Simulation summary

Compound, Space group, Theory, Average interband ε₂ between 800 and 2500 nm
BaAu₁₀Al₂, "Fmmm, orthorhombic", DFT (r2SCAN), 55
Zn₂InSb₂, "I4/mmm, tetragonal", r2SCAN+rVV10, 21